r²SCAN run on ordered Hf0.5Ti0.5O2 in P2/c, monoclinic finished: static relative permittivity = 28.3 [experiment: Hf0.5Ti0.5O2 (Pbcn): static permittivity 33.3 (ceramic, quenched (high) form)]
r²SCAN run on Zn3V2TeO10 in P21/c, monoclinic finished: static relative permittivity = 12.6
r2SCAN+U and HSE06 run on Ca4MgNi3Si8O24 in C2, monoclinic finished: static relative permittivity = 8.2
r2SCAN+U and HSE06 run on magnesium manganese silicate olivine finished: static relative permittivity = 8.1
r²SCAN run on Ag2GeTeO6 in R3, rhombohedral finished: static relative permittivity = 10.9
r²SCAN run on MgAl10O16 in R3m, rhombohedral finished: static relative permittivity = 8.4
r²SCAN run on Na2PdH4 in I4/mmm, tetragonal finished: static relative permittivity = 6.6
r²SCAN run on Sr3Co(CN)3 in P63/m, hexagonal finished: static relative permittivity = 11.9
r²SCAN run on AgCuAl2S4 in I-42m, tetragonal finished: static relative permittivity = 7.8
r²SCAN run on YP5O14 in C2/c finished: static relative permittivity = 5.8
PBEsol run on pyrochlore gadolinium stannate finished: static relative permittivity = 19.4
r²SCAN run on ordered BeSnAs1.5P0.5 in C2, monoclinic finished: static relative permittivity = 12.9